- Cs4(CN)Br3 (R3m): diffusion Monte Carlo on cohesion (with LDA's fixed nodes, against r2SCAN) DMC correction to E_coh 0.09 eV atom⁻¹
- C5H4 (P1): diffusion Monte Carlo on cohesion (with LDA's fixed nodes, against r2SCAN+rVV10) DMC correction to E_coh -0.03 eV atom⁻¹
- tricalcium silicate (P6_3mc): diffusion Monte Carlo on cohesion (with LDA's fixed nodes, against r2SCAN) DMC correction to E_coh -0.05 eV atom⁻¹
- Al4Si4C7 (R-3m): diffusion Monte Carlo on cohesion (with LDA's fixed nodes, against r2SCAN) DMC correction to E_coh 0.05 eV atom⁻¹
- Na2TeI6 (P-31c): diffusion Monte Carlo on cohesion (with LDA's fixed nodes, against r2SCAN+rVV10) DMC correction to E_coh -0.11 eV atom⁻¹
- beryllium diboride (F-43m): diffusion Monte Carlo on cohesion (with LDA's fixed nodes, against r2SCAN) DMC correction to E_coh -0.32 eV atom⁻¹
- Ba6Si2OS (R-3): diffusion Monte Carlo on cohesion (with LDA's fixed nodes, against r2SCAN+rVV10) DMC correction to E_coh -0.36 eV atom⁻¹
- Al(IO3)F2 (P63): diffusion Monte Carlo on cohesion (with LDA's fixed nodes, against r2SCAN) DMC correction to E_coh -0.08 eV atom⁻¹
- CaScAlSiO6 (P2_1/c): diffusion Monte Carlo on cohesion (with LDA's fixed nodes, against r2SCAN) DMC correction to E_coh -0.03 eV atom⁻¹
- Cs12BaI14 (R-3): diffusion Monte Carlo on cohesion (with LDA's fixed nodes, against r2SCAN) DMC correction to E_coh 0.05 eV atom⁻¹
- Si2B11P (Cm): diffusion Monte Carlo on cohesion (with LDA's fixed nodes, against r2SCAN) DMC correction to E_coh -0.12 eV atom⁻¹
- yttrium sesquibromide (C2/m): diffusion Monte Carlo on cohesion (with LDA's fixed nodes, against r2SCAN+rVV10) DMC correction to E_coh -0.07 eV atom⁻¹
- SiNI (Pca2_1): diffusion Monte Carlo on cohesion (with LDA's fixed nodes, against r2SCAN) DMC correction to E_coh 0.10 eV atom⁻¹
- MgB2C2 (Pbcn): diffusion Monte Carlo on cohesion (with LDA's fixed nodes, against r2SCAN+rVV10) DMC correction to E_coh -0.21 eV atom⁻¹
- diselenium dibromide (Aea2): diffusion Monte Carlo on cohesion (with LDA's fixed nodes, against r2SCAN+rVV10) DMC correction to E_coh -0.20 eV atom⁻¹
- 1T-zirconium disulfide (P-3m1): diffusion Monte Carlo on cohesion (with LDA's fixed nodes, against r2SCAN+rVV10) DMC correction to E_coh -0.08 eV atom⁻¹
- orthorhombic barium disilicide (Pnma): diffusion Monte Carlo on cohesion (with LDA's fixed nodes, against r2SCAN) DMC correction to E_coh -0.18 eV atom⁻¹
- KP3I4 (P2_1/c): diffusion Monte Carlo on cohesion (with LDA's fixed nodes, against r2SCAN+rVV10) DMC correction to E_coh -0.17 eV atom⁻¹
- BaClF5 (P2_1/m): diffusion Monte Carlo on cohesion (with LDA's fixed nodes, against r2SCAN) DMC correction to E_coh -0.16 eV atom⁻¹
- rutile MgF2 (P42/mnm): diffusion Monte Carlo on cohesion (with LDA's fixed nodes, against r2SCAN+rVV10) DMC correction to E_coh -0.10 eV atom⁻¹
- BaB3C2N (C2): diffusion Monte Carlo on cohesion (with LDA's fixed nodes, against r2SCAN) DMC correction to E_coh -0.08 eV atom⁻¹
- magnesium metaborate (C2/c): diffusion Monte Carlo on cohesion (with LDA's fixed nodes, against r2SCAN) DMC correction to E_coh -0.04 eV atom⁻¹
- barium phosphate (R-3m): diffusion Monte Carlo on cohesion (with LDA's fixed nodes, against r2SCAN+rVV10) DMC correction to E_coh -0.16 eV atom⁻¹
- β-tellurium trioxide: diffusion Monte Carlo on cohesion (with LDA's fixed nodes, against r2SCAN+rVV10) DMC correction to E_coh -0.52 eV atom⁻¹